* gaseous Fe(CO)3(N2), name: tricarbonyl(dinitrogen)iron: binary-encounter-Bethe (BEB) theory on G0W0 levels//ωB97X-D3(BJ) (remark: not checked against measurements) maximum total electron ionization cross section σ_max 16.4 Å², E(σ_max) for electron-impact ionization 98 eV